| Compound | Space group | System | Theory | Remark | Result |
|---|---|---|---|---|---|
| wurtzite LaN | P63mc | - | MACE-MPA-0 (machine-learned potential) | doubtful: it relaxed to a cell whose proportions differ from the given one's by over 8% | VRH shear modulus G 36.55 GPa; Hill-averaged Young's modulus 96.48 GPa; C11 135.9 GPa; C12 91.40 GPa; C13 57.03 GPa; C33 127.5 GPa |
| Li2SnN2 | P-3m1 | +2.25% shear strain between [0001] and [1-100] | MACE-MPA-0 (machine-learned potential) | - | elastic strain energy 1.192 meV atom⁻¹; τ 1.638 GPa |
| IrNiGe2 | Pmn2_1, #31 | - | GGA-PBEsol | - | mean density of states in a window of roughly ±0.2 eV centred on EF 0.185 states/eV per atom |
| Na4Zn2CS2 | P4/mmm, #123 | - | PET-OMat-S (machine-learned potential) | doubtful: the cell is unstable against strain in DFT | C11 54.89 GPa; C12 32.42 GPa; C13 8.35 GPa; C33 58.24 GPa; C44 10.60 GPa |
| Fe3Co4Pt5 | Pmmm, #47 | - | optB86b-vdW | doubtful: it includes the strain energy of another functional's geometry | formation energy -0.13 eV per atom |
| Nb3GeO8 | P4/mmm, #123 | - | GGA-PBE | without LO-TO splitting | highest-frequency Γ mode without LO–TO splitting 621 1/cm |
| MgZn2Te3 | Pmm2, #25 | - | SevenNet-0 (machine-learned potential) | - | cell volume per atom 31.1 Å^3/atom |
| SnPbSi2O8 | Pmmm, #47 | - | GGA-PBEsol | - | me* 0.22 m_e |
| Pt2CoVSi4 | Pm | - | GGA-PBE | - | crystal density 8.940 g/cm3; mean nearest-neighbour (NN) spacing 2.400 Å; a 5.460 Å; cell length b 3.396 Å; unit-cell parameter c 6.135 Å; lattice angle β of the conventional cell 90.19 ° |
| HfSiO4 | Cmmm, #65 | - | GGA-PBE | - | calculated smallest direct gap 1.972 eV |
| Ga4TeSe2S | P3m1, #156 | - | PBE+D3(BJ) | - | C13 10.73 GPa; C33 37.01 GPa; C44 9.96 GPa |
| BaSrCoNiO5 | Pmmm, #47 | -3% equibiaxial strain in (100) | GGA-PBE | - | a 3.878 Å; cell length b 5.411 Å; unit-cell parameter c 5.427 Å; crystal density 6.161 g/cm3; mean nearest-neighbour (NN) spacing 2.059 Å; shortest Sr–neighbor distance in the first coordination shell 2.698 Å |